Simulation summary

DFT-PBEsol run on calcium subnitride in R-3m, pressure: 1.5 GPa finished: resistivity times mean free path, ρλ (in the basal plane) = 21.75 10⁻¹⁶ Ω m², resistivity times mean free path, ρλ (along c) = 228.9 10⁻¹⁶ Ω m²
DFT-PBE run on hexagonal nickel monoantimonide finished: resistivity times mean free path, ρλ (in the basal plane) = 9.598 10⁻¹⁶ Ω m², resistivity times mean free path, ρλ (along c) = 10.47 10⁻¹⁶ Ω m²
DFT-PBEsol run on RuIr in P4/mmm, keeping the NbIr lattice finished: resistivity times mean free path, ρλ (in the basal plane) = 3.957 10⁻¹⁶ Ω m², resistivity times mean free path, ρλ (along c) = 4.696 10⁻¹⁶ Ω m²
DFT-PBE run on ZrPtNiSi2 in I-4m2 finished: resistivity times mean free path, ρλ (in the basal plane) = 12.60 10⁻¹⁶ Ω m², resistivity times mean free path, ρλ (along c) = 7.941 10⁻¹⁶ Ω m², Poisson's ratio (Hill average) = 0.338, longitudinal speed of sound in a polycrystal = 5.412 km/s, transverse speed of sound in a polycrystal = 2.680 km/s, elastic Debye temperature = 362.6 K
PW91 run on alpha-zirconium finished: resistivity times mean free path, ρλ (in the basal plane) = 15.06 10⁻¹⁶ Ω m², resistivity times mean free path, ρλ (along c) = 9.307 10⁻¹⁶ Ω m²
PBE+D3(BJ) run on zirconium(IV) telluride in P-3m1, pressure: 6 GPa finished: resistivity times mean free path, ρλ (in the basal plane) = 15.77 10⁻¹⁶ Ω m², resistivity times mean free path, ρλ (along c) = 49.35 10⁻¹⁶ Ω m²
DFT-PBE run on WNiCuAl in P4mm finished: resistivity times mean free path, ρλ (in the basal plane) = 8.874 10⁻¹⁶ Ω m², resistivity times mean free path, ρλ (along c) = 16.35 10⁻¹⁶ Ω m²
DFT-PBE run on 1T-rhodium ditelluride finished: resistivity times mean free path, ρλ (in the basal plane) = 10.99 10⁻¹⁶ Ω m², resistivity times mean free path, ρλ (along c) = 21.31 10⁻¹⁶ Ω m²
DFT-PBEsol run on ScAu2 in I4/mmm finished: resistivity times mean free path, ρλ (in the basal plane) = 15.76 10⁻¹⁶ Ω m², resistivity times mean free path, ρλ (along c) = 16.95 10⁻¹⁶ Ω m²
BLYP run on Sm-type elemental lithium finished: resistivity times mean free path, ρλ (in the basal plane) = 9.319 10⁻¹⁶ Ω m², resistivity times mean free path, ρλ (along c) = 9.684 10⁻¹⁶ Ω m², energy relative to the bcc structure = -3.09 meV/atom
DFT-PBE run on ZrTaGe2 in R-3m finished: resistivity times mean free path, ρλ (in the basal plane) = 15.32 10⁻¹⁶ Ω m², resistivity times mean free path, ρλ (along c) = 14.64 10⁻¹⁶ Ω m²
DFT-PBE run on V3S2 in R32 finished: resistivity times mean free path, ρλ (in the basal plane) = 20.41 10⁻¹⁶ Ω m², resistivity times mean free path, ρλ (along c) = 8.619 10⁻¹⁶ Ω m², Poisson's ratio (Hill average) = 0.383, longitudinal speed of sound in a polycrystal = 6.309 km/s, transverse speed of sound in a polycrystal = 2.747 km/s, elastic Debye temperature = 379.9 K